Calculated properties

- the gas-phase ligand exchange Ta(CH3O)5 + Si2H6 → TaH(CH3O)4 + CH3OSiH2SiH3: r2SCAN-D4//ωB97X-D3(BJ) (remark: not checked against measurements) enthalpy of reaction at 298 K 55.0 kJ mol⁻¹
- the gas-phase oxidative addition Rh(hfac)(CO) + HCl → RhH(hfac)Cl(CO), hfac: hexafluoroacetylacetonate: r2SCAN-D4//ωB97X-D3(BJ) (remark: the same calculation in ωB97M-V missed its lab check on transition metals' reaction enthalpies) enthalpy of reaction at 298 K -137.3 kJ mol⁻¹
- gas-phase reaction of Ir(hfac)(CO) with H₂O to give IrH(hfac)(OH)(CO), hfac: hexafluoroacetylacetonate: PW6B95-D3(BJ)//ωB97X-D3(BJ) (remark: the same calculation in ωB97M-V missed its lab check on transition metals' reaction enthalpies) enthalpy of reaction at 298 K -109.4 kJ mol⁻¹
- gas-phase silylation Rh(EtCp)(cod) + SiH4 → Rh(SiH3)(cod) + EtCpH, EtCpH: 1-ethylcyclopentadiene, cod: 1,5-cyclooctadiene: ωB97M-V//ωB97X-D3(BJ) (remark: not checked against measurements) enthalpy of reaction at 298 K 178.4 kJ mol⁻¹, free enthalpy of reaction ΔrG at 100 °C and 1 bar 152.9 kJ mol⁻¹, free enthalpy of reaction ΔrG at 200 °C and 1 bar 145.8 kJ mol⁻¹, free enthalpy of reaction ΔrG at 300 °C and 1 bar 138.7 kJ mol⁻¹, free enthalpy of reaction ΔrG at 400 °C and 1 bar 131.5 kJ mol⁻¹